Within DD-r2SCANH, Er substituting for Y in Y2C3N6 (C2/m) (25% Er) (remark: doubtful) is found to have a theoretical largest gap near EF of 4.332 eV.